First-principles data

rhombohedral ordered Mg0.25Hg0.75S (R3m), +0.8% (0001) biaxial strain / HSE06 / relative change in the (0001) interplanar spacing: -0.670 %
trigonal ordered In0.75Al0.25P0.75As0.25 (P3m1), -2.25% (0001) biaxial strain / HSE06 / relative change in the (0001) interplanar spacing: 1.210 %